First-principles data

- CsCaMnCl6 [C2], (100) surface, 13.8 Å film: DFT (PBEsol) total magnetic moment per atom 0.44 μB per atom
- Ga7P4As3 [Cm], neutral As-on-Ga antisite (site 7 of 7), 42-atom cell, from the pure elements: r²SCAN+D3(BJ) (remark: doubtful: it includes the strain energy of another functional's geometry) energy of formation 2.68 eV
- BaAg2BSe4 [I-42m], (100) surface, 6.8 Å film: r2SCAN meta-GGA surface energy γ 0.43 J/m2
- Mo2CSi [P-6m2], (11-20)-oriented surface, d_slab = 7.4 Å: r2SCAN meta-GGA surface energy γ 2.49 J/m2
- Sn2ZrHfSe8 [P3m1], Sb substitutional on Sn (site 1 of 2), substituted fraction x = 1/6: SevenNet-0+D3(BJ) (machine-learned potential) ΔE_sub 0.61 eV
- Al4RhEuSi2 [P4/mmm], Ru substitutional on Rh, substituted fraction x = 1/4: r2SCAN meta-GGA ΔE_sub 0.84 eV
- InBaAs [Pnma], (100)-oriented surface, d_slab = 7.8 Å: r2SCAN meta-GGA calculated band gap E_g 0.00 eV
- CdPb4Te5 [C2/m], (100)-oriented surface, d_slab = 11.6 Å: HSE06 hybrid DFT calculated band gap E_g 0.85 eV